Compound & Symmetry & Theory & Result \\
\hline
IrSbSe & #29 & r2SCAN+rVV10 & atomic volume 19.9 Å3/atom \\
tantalum tungsten rhenium telluride Ta4WReTe2 & #99 & r2SCAN+rVV10 & net magnetization 0.00 μB/atom \\
thallium mercury tin telluride Tl2HgSnTe4 & #121 & r²SCAN & mass per unit volume 7.58 g/cc; energy above the lowest-energy combination of other phases -5 meV per atom; E_coh 2.42 eV per atom \\
cesium cadmium arsenide Cs4CdAs2 & #166 & r²SCAN & net magnetization 0.00 μB/atom \\